crystal  symmetry  case  method  remark  relaxation energy in charge state +1, from the equilibrium geometry of charge state 0 [eV]
monoclinic HfO2  P21/c  Ag(Hf) center, net spin moment: 0 μB for charge +1, 1 μB for charge 0  HSE06  one charge is never the lowest (negative U); from an extrapolated curve; such values missed their lab check  4.25